DFT results

Calculations on Ba4Mg5Y [No. 123] with r2SCAN meta-GGA yield a unit-cell parameter a of 4.174 Å, a length of lattice vector c of 22.02 Å, a D_calc of 3.288 g/cm³, a ⟨dNN⟩ of 3.616 Å and a closest atom–atom distance of 3.231 Å.